We ran PBEsol on AlSn3Cu2 (Fmm2) (-2.4% uniaxial strain along [010]) and found that its lowest zone-center optical phonon frequency (negative if imaginary) is 76.15 cm^-1.
We ran r²SCAN on LuSbO4 (I41/a) (remark: without LO-TO splitting) and found that its highest-frequency Γ mode without LO–TO splitting is 740 cm^-1.
We ran PBEsol on tetragonal Al3InLa (No. 107) and found that its bulk modulus B0 is 69 GPa.
We ran PBEsol+D3 on trigonal AsGa2InSb2 (No. 156) (biaxially strained by -3% in the (10-10) plane) and found that its density of states within about 0.2 eV of the Fermi energy is 0.058 states/eV per atom.
We ran MACE-MPA-0 (machine-learned potential) on rhombohedral NiSn2 (No. 166) (cell parameters taken from AuSn2) (remark: doubtful; without LO-TO splitting) and found that its highest-frequency Γ mode without LO–TO splitting is 82 cm^-1.
When trigonal CsKSSe (No. 156) is calculated with MACE-MPA-0 (machine-learned potential), the cell volume per atom is 39 A^3/atom.
Measurements on BNi (CrB type, Cmcm) find a density of 7.13 g/cm³. When orthorhombic BNi (No. 62) is calculated with r²SCAN, the ρ is 7.285 g/cc, the average distance from each atom to its closest neighbor is 1.947 angstrom, the a-axis length is 5.455 angstrom, the unit-cell parameter b is 2.956 angstrom, the length of lattice vector c is 3.930 angstrom and the average nearest-neighbor distance at the 7-coordinate Ni site is 2.141 angstrom.
When monoclinic Li2NaSSe3Ta (No. 8) is calculated with PBEsol, the total (electronic + ionic) dielectric constant is 4.
We ran r²SCAN on rhombohedral ordered Mg0.5Hg0.5O (No. 166) (+1% [1-100] uniaxial strain) (remark: without LO-TO splitting) and found that its highest-frequency Γ mode without LO–TO splitting is 678 cm^-1.
We ran r²SCAN on LaEuPo2 (P4/mmm) (+1.5% shear strain between [001] and [100]) and found that its lowest zone-center optical phonon frequency (negative if imaginary) is 38.84 cm^-1.
We ran optB88-vdW on rhombohedral ordered HgSe0.4Te0.6 (No. 160) and found that its cell volume per atom is 34 A^3/atom.
We ran r²SCAN on orthorhombic PtTi4Zn (No. 65) (cell parameters taken from Hf4PtZn) and found that its lowest zone-center optical phonon frequency (negative if imaginary) is -69.49 cm^-1.
We ran r²SCAN on tetragonal HgNbRh2 (No. 139) (+2% biaxial (001) strain at constant perpendicular cell length) and found that its average distance from each atom to its closest neighbor is 2.812 angstrom, its minimum distance from Nb to its nearest neighbors is 2.812 angstrom and its maximum first-shell bond length around niobium is 2.990 angstrom.
We ran HSE06 on hexagonal Cu2Sc (No. 191) and found that its density of states within about 0.2 eV of the Fermi energy is 0.528 states/eV per atom and its avg. Fermi velocity vF is 5.772 10⁵ m/s.
When PdP2 (C2/c) (-1.6% uniaxial strain along [001]) is calculated with evGW0@r2SCAN, the computed direct gap Eg,dir is 0.955 eV.
When monoclinic As2SbSn (No. 8) is calculated with PET-OMAD-S (machine-learned potential), the lowest zone-center optical phonon frequency (negative if imaginary) is 67.37 cm^-1.
When TaNb3AsBi3 (Pmm2) is calculated with PBEsol, the lowest zone-center optical phonon frequency (negative if imaginary) is 41.89 cm^-1.
When monoclinic Ag4CuZn (No. 12) is calculated with LDA, the density of states within about 0.2 eV of the Fermi energy is 0.274 states/eV per atom.
We ran HSE06 on tetragonal Mg2Pd2Y (No. 139) (cell parameters taken from Mg2YNi2) (remark: without LO-TO splitting) and found that its highest-frequency Γ mode without LO–TO splitting is 371 cm^-1.
We ran MS1 on trigonal ordered TiS1.25Te0.75 (No. 156) ([11-20] axis strained by +2.4%, remaining dimensions unchanged) and found that its density of states within about 0.4 eV of the Fermi energy is 0.452 states/eV per atom.
When CaLuS2 (P4/mmm) is calculated with HSE06 (remark: doubtful: it includes the strain energy of another functional's geometry), the E_f is -2.1 eV per atom.
When tetragonal Cu3Ru2 (No. 139) is calculated with r²SCAN, the cell volume per atom is 12 A^3/atom.
We ran r2SCAN+D3(BJ) on tetragonal CdNa2Se4Si (No. 82) and found that its hole eff. mass (directional harmonic avg.) is 1.081 m_e.
When hexagonal CuZn6Zr2 (No. 191) is calculated with r²SCAN, the ρ(300 K) is 36 μΩ-cm.